DFT results

[DFT-HSE06] YAG (Al5Y3O12) in Ia-3d, #230, Cu(Al) center, Wyckoff 16a site, 6-fold coordinated by O, mean neighbour distance 1.92 Å (remark: this method missed its lab check on levels): photoluminescence linewidth at 300 K for recombination of a conduction-band electron with the defect in charge state 0 = 0.76 eV
[DD-RSH-CAM] Al3GaP4 in P-43m, #215, vanadium atom occupying a Ga lattice site, atomically ordered alloy (remark: this method missed its lab check on levels): FWHM at 300 K of the luminescence from hole capture by a centre of charge -1 = 0.28 eV
[DFT-HSE06] Al4Sb3As in P-43m, #215, Mn(i) center, atomically ordered alloy (remark: a lower state may be missing; a less sure level; this method missed its lab check on levels): FWHM at 300 K of the luminescence from hole capture by a centre of charge +1 = 0.21 eV
[DD-RSH-CAM] Al3InAs4 in P-43m, #215, Cr(i) center, atomically ordered alloy (remark: a lower state may be missing; a less sure level; a charge may not be stable; this method missed its lab check on levels): photoluminescence linewidth at 300 K for recombination of a conduction-band electron with the defect in charge state +2 = 0.24 eV
[DD-RSH-CAM] ZnMgO2 in Pmc21, #26, Ir(Mg) center, atomically ordered alloy: photoluminescence linewidth at 300 K for recombination of a conduction-band electron with the defect in charge state +2 = 0.78 eV
[DD-RSH-CAM] stibnite Sb2S3, Nb(Sb) center, Wyckoff position 4c, coordinated by 5 S at an average distance of 2.70 Å: FWHM at 300 K of the luminescence from hole capture by a centre of charge +1 = 0.34 eV
[DD-RSH-CAM] Zn4SeS3 in P-43m, #215, N(S) center, atomically ordered alloy (remark: not converged with the cell's size; this method missed its lab check on levels): photoluminescence linewidth at 300 K for recombination of a conduction-band electron with the defect in charge state 0 = 0.45 eV
[DFT-HSE06] monoclinic As2Se3 in P21/c, #14, Bi(Se) center, Wyckoff position 4e, coordinated by 2 As at 2.45 Å on average (remark: not checked against measurements): FWHM at 300 K of the luminescence from hole capture by a centre of charge -1 = 0.20 eV
[DFT-HSE06] Al3InP4 in P-43m, #215, Fe(Al) center, atomically ordered alloy (remark: this method missed its lab check on levels): photoluminescence linewidth at 300 K for recombination of a conduction-band electron with the defect in charge state 0 = 0.23 eV
[DD-RSH-CAM] quartz-type GeO2, Sc(Ge) center (remark: this method missed its lab check on levels): photoluminescence linewidth at 300 K for recombination of a conduction-band electron with the defect in charge state 0 = 0.82 eV
[DFT-HSE06] Ga3AlP4 in P-43m, B on P's site, an ordered alloy: photoluminescence linewidth at 300 K for recombination of a conduction-band electron with the defect in charge state -1 = 0.31 eV